polar orthorhombic (Pca21) HfO2 with Ga on 9.38% of the cation sites and V on 9.38% of the cation sites, stress-free, one quasi-random Hf26Ga3V3O64 cell, single domain, axis 1 the long one and 3 along the polarization as counted from fluorite
functional: LDA
remark: not checked against measurements
elastic tensor component C11: 322 GPa
elastic tensor component C22: 376 GPa
elastic tensor component C33: 373 GPa
elastic tensor component C23: 134 GPa
elastic tensor component C13: 106 GPa
elastic tensor component C12: 141 GPa

a-InGaZnO (In:Ga:Zn = 3:2:1), Ga atom (bonded to 4 O at 1.80 to 1.89 Å), defect-free, quenched sample 6
functional: LAK on r²SCAN geometries
remark: such values missed their lab check; a learned potential made the glass
NQCC C_Q for Ga-71: 20.7 MHz

amorphous gallium zinc oxide with an atomic Ga:Zn ratio of 5:1, Ga atom (bonded to 4 O; 3.30 Å from the defect) at interstitial H (charge -1; as H on metal; nearest metals Ga at 1.6 Å, Ga at 2.3 Å, Ga at 2.8 Å, Ga at 2.9 Å and Zn at 3.0 Å)
functional: LAK on r²SCAN geometries
remark: such values missed their lab check; a learned potential made the glass; usually not the lowest form at this charge
NQCC C_Q for Ga-71: -14.2 MHz

BN [F-43m], Cl on N's site, neutral, 1e20 defects/cm³, 300 K, relaxation-time approximation
functional: HSE06 (partly with r²SCAN force constants) + T-matrix and Boltzmann transport
remark: the same calculation in r2SCAN missed its lab check; from a small supercell, whose images affect the defect strongly
phonon frequency at 50% cumulative lattice thermal conductivity: 5.4 THz
Λph at 50% cumulative κph: 680 nm

reaction Ir(C2H4)2(Cp)* → Ir(C2H4)2* + (Cp)* on Ir(211) precovered with 7.7 O per nm², 1.82 nm² cell
functional: harmonic transition-state theory on r²SCAN+rVV10//rev-vdW-DF2
remark: the same calculation in rev-vdW-DF2 missed its lab check on clean surfaces' barriers; the barrier may be too high, as the path starts above the reactants' lowest state; a lower path may have been missed; any barrier to entering the layer is left out; DFT didn't follow the whole path; may be too fast, as any rise to the separated fragments isn't counted
log10 of the reactive sticking coefficient at 300 °C, neglecting site blocking by the layer: 0.0

amorphous In-Zn oxide (In:Zn = 2:1), O atom (neighbours In at 2.15 Å (which has 6 O), In at 2.16 Å (5 O), In at 2.22 Å (6 O), Zn at 2.39 Å (5 O)), defect-free, quenched sample 5
functional: r²SCAN ΔSCF
remark: not checked against measurements; a learned potential made the glass
O 1s chemical shift in binding energy, referenced to the average of all O sites in the defect-free film: -0.44 eV

a Si vacancy near the interface of nitrided SiO2 on the polar faces of 4H-SiC, 5.8 Å into the 4H-SiC from interface 1, the Si face, (0001), of 4H-SiC against nitrided SiO2, at a site bonded to 4 C
functional: HSE06
remark: one site in one model; the defect moves or rebonds away from this site; includes a wider rearrangement of the stack; this method missed its lab check
vertical (+2 → +1) level relative to the valence band maximum of 4H-SiC: 1.70 eV
E_relax after vertical transition (+2 → +1): 0.35 eV
vertical (+1 → +2) level relative to the valence band maximum of 4H-SiC: 0.99 eV
E_relax after vertical transition (+1 → +2): 0.35 eV
configuration-coordinate difference ΔQ between the +2 and +1 charge states: 0.8 amu^½ Å

the Ti adatom on Si-terminated C54 TiSi2(011), top atoms shifted to the lowest form found in the cut's own cell, with a the shortest axis and c the longest
functional: RPBE
remark: not checked against measurements; its lowest form is Si vacancy plus Si adatom plus Ti adatom; a lower form of the defect may exist; uses lower magnetic states in which it wasn't relaxed; this form of the face wouldn't be stable in equilibrium
E_f,eff (300 °C, stoichiometric bulk reference): 0.30 eV

compacted SiO2 glass, reaction Si-O + H2 → Si-H + H-O of one molecule with one Si-O bond, at the bond with the lowest transition state found
functional: r²SCAN+rVV10
remark: barely checked against measurements; the glass is a bond-switching model; probably about 0.2 eV too low, to judge by coupled cluster on molecules
energy barrier relative to the most stable pre-reaction complex at the bond: 1.68 eV

pyridine adsorbed on bare β-Si3N4(10-10), coverage 0.76 per nm², intact
functional: HSE06-D3//r²SCAN+rVV10
remark: not checked against measurements; the gap nearly closes, so it's sensitive to the cell and method; a bond of the surface opens
E_slab+ads − E_slab − E_ads,free: -2.82 eV

(-111)-oriented monoclinic HfO2 after surface hydroxylation (2.3 × 10¹⁴ terminal and 2.3 × 10¹⁴ bridging OH groups/cm²), Cl atom (in Cl2OV; bonded to V) of the adsorbed product of the step O-H* + VOCl3 → O-VOCl2* + HCl, coverage 0.76 per nm²
functional: r²SCAN+rVV10
remark: the product may have lower forms
Cl–V bond length: 2.19 Å
perpendicular height above the outermost heavy atom of the adsorbate-free substrate: 2.8 Å

Ga2O3 [R-3c], (0001) surface, corundum-type structure, 17.9 Å slab, relaxed in the 1×1 cell, cut between atomic planes 0.60 Å apart, with Ga outermost on both sides
functional: r2SCAN
remark: may be a surface state
ionisation potential (vacuum level minus highest occupied level): 7.02 eV

V_O with added N near the a-HfO2/a-InGaZn4O7 interface, 1.0 Å into the amorphous HfO2 from interface 1
functional: HISS
remark: one site in one model; includes a wider rearrangement of the stack; the same calculation in HSE06 missed its lab check
thermodynamic transition level ε(+5/+2) relative to the valence band maximum of amorphous InGaZn4O7: 2.17 eV

sapphire (Al2O3), Cd_Al, charge 0, spin 1/2, about C1 symmetry, nucleus: O with 3 Al at 1.83 to 1.97 Å and 1 Cd at 2.03 Å, 4.11 Å from the atom with the most spin
functional: DD-PBE0 on HSE06 geometries
¹⁷O A_iso: -32.1 MHz
¹⁷O anisotropic hfi parameter (A∥ − a)/2: -38.6 MHz
eQV_zz/h at the ¹⁷O nucleus: -4.48 MHz
spin density integrated over the atom's Voronoi cell: 0.221 electrons

bilayer of SnSSe (S-Sn-Se from the bottom) on SnSSe (Se-Sn-S from the bottom) in AcB CaB stacking, sites lettered from the bottom, anions in capitals
functional: optB86b-vdW
remark: not checked against measurements
valence band edge referenced to the upper vacuum level: -6.125 eV
E_CBM − E_vac (top side): -5.367 eV

amorphous In-Ga-Zn oxide (In:Ga:Zn = 2:3:1), Ga atom (neighbours O at 1.87, 1.87 and 1.99 Å; nearest metal Ga at 2.82 Å; 1.98 Å from the defect) with the most spin in its sphere at an O vacancy holding one H (charge 0; as H on metal; the missing O was bonded to 2 In and 2 Ga; nearest metals Ga at 2.0 Å, Ga at 2.0 Å, In at 2.5 Å, In at 2.5 Å and In at 3.5 Å)
functional: r2SCAN
remark: a learned potential made the glass; this form is never the stable one in HSE06
site-projected s spin magnetisation (PAW sphere): 0.161 electrons
np↑ − np↓ within the atomic PAW sphere: 0.128 electrons
d-projected spin population within the atomic PAW sphere: 0.000 electrons

an O vacancy near the interface of amorphous Al2O3 on monolayer MoS2, 2.1 Å into the amorphous Al2O3 from interface 1, at a site bonded to 3 Al, Fermi level at the VBM of monolayer MoS2, against O2 molecules
functional: HSE06+D3(BJ)
remark: one site in one model; not converged with the cell's size; not checked against measurements
E_f (q = +1): 4.71 eV
E_f (q = 0): 6.37 eV

TiSi [Pnma], Sb diffusing interstitially, axes b < c < a
functional: optB86b-vdW on r²SCAN geometries
remark: not checked against measurements
Em along [100]: 2.06 eV
migration energy for three-dimensional diffusion: 2.92 eV
solution energy at the highest saddle point, relative to bulk Sb: 7.68 eV
E_int − E_min, with E_int for the true interstitial and E_min for the lowest-energy form, on a host site: 2.31 eV
interstitial migration energy Em along a path that never takes a substitutional site: 0.62 eV

bare Mo(110), band of the symmetric Mo-C stretch of CH2 bonded to C and three Mo (mixed with the skeletal bend at CH2 bonded to C and three Mo; skeletal bend at Mo bonded to C and 10 Mo; one mode per cell) at the reacting site before the step Et* + H* → C2H6 (earlier: C2H6 dissociates at a bond to H), 1.1 nm² cell
functional: PBEsol
remark: such values missed their lab check in r2SCAN+rVV10
band position (harmonic approximation): 459 cm^-1

Cl diffusion within the Σ5 symmetric tilt grain boundary with (310) boundary plane and [001] tilt axis in fcc Rh
functional: RPBE
remark: the same calculation in r2SCAN missed its lab check
energy of substitutional Cl above the most favourable Cl configuration there: 0.00 eV
energy difference between the substitutional Cl–vacancy pair on Rh sites and the most stable state of Cl there: 0.38 eV
interstitial or interstitialcy Cl defect energy, with the most stable Cl state there as zero: 0.39 eV

NbC [Fm-3m], Sb diffusion via vacancies, on Nb's site, paired with a vacancy of Nb
functional: PBEsol on r²SCAN geometries
remark: not checked against measurements; the ideal crystal is unstable in this method
solute–vacancy binding energy (positive = attractive): 0.07 eV

Si(100)-(2×1) with every dimer capped by one OH and one H, the OH groups aligned on one side of the row, F atom (in C4F5; bonded to C; F-C 1.36 Å) of reacted hexafluorobutadiene (split into C4F5 (on Si) and F (on Si)), coverage 0.85 per nm²
functional: r²SCAN ΔSCF on r²SCAN+rVV10 geometries
remark: not checked against measurements; the surface is metastable, as it has a lower form; other products may be lower
core-level F 1s binding-energy shift relative to F bonded to C in gaseous C4F6, F-C 1.35 Å: -1.96 eV
initial-state part of the F 1s shift (relative to F bonded to C in gaseous C4F6, F-C 1.35 Å): -0.30 eV
final-state (screening) part of the F 1s shift (relative to F bonded to C in gaseous C4F6, F-C 1.35 Å): -1.66 eV

Ge(001)-(2×1) with all other surface sites capped by H, reaction AsH2* + H* → AsH* + H2(g) (elimination from an adsorbed fragment; the group's H leaves with the other site's H) at the two atoms of one dimer (Ge-AsH2 and Ge-H), 2.56 nm² cell
functional: transition-state theory on HSE06-D3(BJ)//r²SCAN+rVV10
remark: not checked against measurements
log k (base 10, s⁻¹), 300 °C: -1.5
log k (base 10, s⁻¹), 400 °C: 0.9
log k (base 10, s⁻¹), 500 °C: 2.6

zinc-blende GaSb [F-43m], Cu on Ga's site, net spin 1 μB at charge -1 and 0 μB at charge -2
functional: HSE06
remark: depends on the cell's size; such barriers missed their lab check, and real ones can be far lower
classical e⁻ capture barrier (CCD curve crossing, q_initial = -1): 0.85 eV
activation barrier for capture of an electron at charge -1, Marcus model: 1.76 eV
Marcus activation energy for hole capture by the defect in charge state -2: 0.28 eV